Computed values

1. TiSiO4 (space group R-3m): rigid-ion Morse (force field) shear modulus (Hill average) 35.07 GPa, Young's modulus (Hill average) 94.85 GPa, elastic constant C11 160.2 GPa, elastic constant C12 75.13 GPa, elastic constant C13 74.77 GPa, elastic constant C33 198.9 GPa
2. orthorhombic FeCo5Pt6 (space group Cmmm): MACE-MPA-0 (machine-learned potential) bulk modulus 230 GPa